formula	symmetry	functional	remark	formation energy [eV atom⁻¹]
orthorhombic ScRhAgAu	Pmmm, No. 47	LDA	doubtful: it includes the strain energy of another functional's geometry	-0.61